Simulation summary

With LDA + Landauer transport, we obtain for Co at the Σ11 (113)[1-10] symmetric tilt grain boundary in fcc Cu (substituting for Cu, 1.18 solute atoms per nm²) (remark: the same calculation in r2SCAN missed its lab check on pure metals' clean boundaries; the solute hardly binds there; the solute's site lies off the boundary plane; the functionals differ widely on the added resistance; what a magnetic solute adds depends strongly on the functional; may not be converged) a segregation-induced change in GB specific resistance of 0.091 fΩ m², a specific resistance of 0.154 fΩ m², a mean electron reflectance of 14.9 % and a specific Landauer conductance (per unit area) of 0.9670 ×10¹⁵ S/m².
With PBEsol + Landauer transport, we obtain for interstitial O at the (8 9̄ 1 12)/(3 2 5̄ 1̄8) asymmetric grain boundary (64°) of hcp Ru (ML-potential energy ranking 2 of 159 (1 = lowest energy), solute loading 0.8 atoms per nm²) (remark: the same calculation in r2SCAN missed its lab check on pure metals' clean boundaries) a segregation-induced change in GB specific resistance of 0.027 fΩ m², a specific resistance of 0.719 fΩ m², a mean electron reflection probability for incidence from the (8 9̄ 1 12) grain of 54.3 %, a mean electron reflection probability for incidence from the (3 2 5̄ 1̄8) grain of 56.2 % and a specific Landauer conductance (per unit area) of 0.7685 ×10¹⁵ S/m².
Calculations on interstitial H at the Σ3 (112)[11̄0] symmetric tilt grain boundary in CsCl-type NiAl (number of solute atoms per unit GB area = 2.49 nm⁻²) with LAK + Landauer transport (remark: the same calculation in r2SCAN missed its lab check on pure metals' clean boundaries) yield a segregation-induced change in GB specific resistance of 0.021 fΩ m², a specific resistance of 0.327 fΩ m², a mean electron reflectance of 25.4 % and a specific Landauer conductance (per unit area) of 0.7789 ×10¹⁵ S/m².
With PBEsol + Landauer transport, we obtain for Ti at the Σ5 (310)[001] symmetric tilt grain boundary in fcc Rh (substituting for Rh, 1.09 solute atoms per nm²) (remark: the same calculation in r2SCAN missed its lab check on pure metals' clean boundaries; may not be converged) a segregation-induced change in GB specific resistance of 0.035 fΩ m², a specific resistance of 0.579 fΩ m², a mean electron reflectance of 57.6 % and a specific Landauer conductance (per unit area) of 0.9962 ×10¹⁵ S/m².
With PBEsol + Landauer transport, we obtain for interstitial O at an asymmetric Σ75 (3 4̄ 0)/(2 1̄1 10) GB in fcc Ir, 52.2° (ML-potential energy ranking 1 of 132 (1 = lowest energy), solute loading 0.9 atoms per nm²) (remark: the same calculation in r2SCAN missed its lab check on pure metals' clean boundaries) a segregation-induced change in GB specific resistance of 0.023 fΩ m², a specific resistance of 0.595 fΩ m², a mean electron reflection probability for incidence from the (3 4̄ 0) grain of 55.2 %, a mean electron reflection probability for incidence from the (2 1̄1 10) grain of 54.6 % and a specific Landauer conductance (per unit area) of 0.9220 ×10¹⁵ S/m².
Calculations on W at the Σ3 (112)[11̄0] twin (coherent, symmetric tilt) in bcc Mo (solute in place of Mo, solute density per area 1.37 nm⁻²) with r²SCAN + Landauer transport (remark: this method missed its lab check on pure metals' clean boundaries; the solute hardly binds there; the solute's site lies off the boundary plane; may not be converged) yield a segregation-induced change in GB specific resistance of 0.007 fΩ m², a specific resistance of 0.668 fΩ m², a mean electron reflectance of 44.5 % and a specific Landauer conductance (per unit area) of 0.6663 ×10¹⁵ S/m².
With r²SCAN + Landauer transport, we obtain for interstitial B at the Σ3 (112)[11̄0] symmetric tilt grain boundary in CsCl-type RuAl (number of solute atoms per unit GB area = 2.29 nm⁻²) (remark: this method missed its lab check on pure metals' clean boundaries; may not be converged) a segregation-induced change in GB specific resistance of 0.131 fΩ m², a specific resistance of 0.786 fΩ m², a mean electron reflectance of 51.8 % and a specific Landauer conductance (per unit area) of 0.6589 ×10¹⁵ S/m².